cubic PtZn₄ [Im3̄m, No. 229]
functional: r2SCAN
current spin polarisation (positive for majority spin): 0.00 %
ω_p,min over all directions: 1.22 eV
highest Drude plasma frequency along any direction: 1.22 eV
resistivity–mean free path product: 105.9 10⁻¹⁶ Ω m²
(ρλ)_min (best transport axis): 105.9 10⁻¹⁶ Ω m²
resistivity times electron mean free path along the axis where the product is largest: 105.9 10⁻¹⁶ Ω m²

Bi2Zn3O6 [I-43m], gap: G0W0
functional: the Bethe-Salpeter equation (on r2SCAN's bands, from G0W0's gap)
calculated energy of the lowest optically active exciton (with E_g from G0W0): 4.11 eV

orthorhombic CHOF₃ [Cmc2₁, No. 36]
functional: HSE06
calculated lowest direct bandgap: 10.10 eV

monoclinic Rb₃Ca₂VMo₂O₁₂ [C2, No. 5]
functional: a fit to the RPA's screening (on r2SCAN's bands)
inverse screening radius: 1.33 Å⁻¹

LiO2 [Cmc21]
functional: r2SCAN
volumetric mass density: 2.46 g/cm3
E_compound − E_competing phases: 78 meV atom⁻¹
crystal binding energy relative to isolated atoms: 3.37 eV/atom
Fermi-level density of states: 0.25 per eV per atom

orthorhombic Ba₄In₆O₁₃ [Iba2, No. 45]
functional: Boltzmann equation in r2SCAN
relative coherence contribution to the lattice thermal conductivity at 300 K (BTE, r2SCAN): 38.51 %
mode-averaged phonon linewidth normalized by frequency at 300 K with the r2SCAN meta-GGA: 4.2 %

orthorhombic LiY₂Mg₂AlB₁₂ [Pmc2₁, No. 26], (102) surface
functional: r2SCAN
γ_surf: 2.06 J m-2

tetragonal CaLaY₂Te₄ [P4/mmm, No. 123]
functional: PBEsol
volumetric mass density: 6.02 g/cm3
E_compound − E_competing phases: 51 meV atom⁻¹
Fermi-level density of states: 0.50 per eV per atom

orthorhombic ScPt₃B [Cmm2, No. 35]
functional: r2SCAN with the coupling to phonons
Sommerfeld constant γ from r2SCAN: 4.84 mJ/(mol K²)

rhombohedral In₃Se₄ [R3̄m, No. 166]
functional: r2SCAN+rVV10, from the Fermi surface
average plasma frequency: 3.38 eV

cubic Ba₂MgNbO₆ [Fm3̄m, No. 225]
functional: r2SCAN
rms electron velocity at the Fermi level: 1.93 10⁵ m/s
Drude plasma frequency for E ∥ a: 1.79 eV
intraband plasma frequency for b-axis polarisation: 1.79 eV
plasma energy along the c direction: 1.79 eV

Ca2Y2Sc2ZrTiO12 [Pc]
functional: r2SCAN
G-modulus: 92 GPa
modulus of elasticity: 235 GPa

orthorhombic Al₂GeSe [Pmc2₁, No. 26]
functional: HSE06 with spin-orbit coupling where it matters, averaged at 300 K, over all directions
HSE06 mean hole effective mass m_h*: 0.41 m_e

trigonal BeSi₂C₂ [P3m1, No. 156]
functional: r2SCAN
volumetric mass density: 2.84 g/cm3
crystal binding energy relative to isolated atoms: 5.59 eV/atom

orthorhombic Ag₂BeSiO₄ [C222₁, No. 20]
functional: HSE06
min[E_CB2(k) − E_CB1(k)] for k near the CBM (HSE06): 3.31 eV

monoclinic CaGa₂O₄ [P2₁/c, No. 14]
functional: r2SCAN
MFP below which phonons contribute 50% of κ_lat at 300 K (r²SCAN, BTE): 29.9 nm
four-phonon (4ph) share of scattering among the phonons responsible for heat transport at 300 K from the Peierls–Boltzmann equation in r2SCAN: 14.9 %

triclinic Ga₁₁Ti₂V₁₁O₄₈ [P1, No. 1]
functional: HSE06
calculated energy band gap: 3.24 eV

orthorhombic ZnGa₂SiN₄ [Pmn2₁, No. 31]
functional: r2SCAN
formation enthalpy: -0.80 eV/atom

rhombohedral ScInTeSe [R3m, No. 160]
functional: r2SCAN
net magnetic moment μ: 0.00 μB per atom

trigonal Li₂MgHf₆Zr₃N₁₂ [P3̄m1, No. 164]
functional: r2SCAN
reflectance difference between polarizations at 633 nm: 10 points
⟨ε_2^inter⟩ (λ = 800–2500 nm): 3.4
average 700–1350 nm optical absorption per particle volume for a small spherical nanoparticle in water: 32.3 μm² per μm³
average 400–700 nm optical absorption per particle volume for a small spherical nanoparticle in water: 13.0 μm² per μm³

triclinic CuCdBe₂AlTe₅ [P1, No. 1]
functional: r2SCAN+rVV10
net magnetic moment μ: 0.00 μB per atom

monoclinic Y₅Ga₂Pb₁₃ [Pm, No. 6]
functional: r2SCAN
G-modulus: 14 GPa
modulus of elasticity: 39 GPa

monoclinic FeVO₄ [C2/m, No. 12]
functional: r2SCAN+U
formation enthalpy: -2.04 eV/atom
measured: FeVO4 (P-1): formation enthalpy = -277.72 kcal/mol (298 K)

tetragonal GdYH₂O₂ [I4̄2d, No. 122], temperature: 300
functional: Boltzmann equation in r2SCAN
average phonon broadening relative to mode frequency at 300 K from the BTE with the r2SCAN functional: 1.31 %
relative coherence contribution to the lattice thermal conductivity at 300 K (BTE, r2SCAN): 1.25 %

tetragonal ZnH₂ [P4₂/mnm, No. 136]
functional: r2SCAN
net magnetic moment μ: 0.00 μB per atom

NiMnF6 [R-3], (01-12) surface
functional: r2SCAN+U
γ_surf: 0.47 J m-2

CaAcSb2 [P63/mmc]
functional: HSE06
calculated lowest direct bandgap: 0.90 eV

monoclinic Lu₂CrSbO₇ [C2/c, No. 15]
functional: r2SCAN+U
bulk elastic modulus: 193 GPa

Ni3ZnAl2 [P4/mmm]
functional: r2SCAN
formation enthalpy: -0.54 eV/atom

tetragonal YThN₂ [I4₁/amd, No. 141]
functional: r2SCAN+rVV10
net magnetic moment μ: 0.00 μB per atom

ScNb3O6 [P6322], gap: own, wavelength: 1550, thickness: 500
functional: r2SCAN with independent particles and r2SCANh's gap
polarization anisotropy of the absorption onset: 0.62 eV
absorption coefficient at 1550 nm: 0.00 per μm
theoretical maximum solar cell efficiency for a film 500 nm thick: 24.3 %
ε_∞ (IPA): 8.55

orthorhombic LiCoB₄ [Pbam, No. 55], (211) surface
functional: r2SCAN
γ_surf: 1.86 J m-2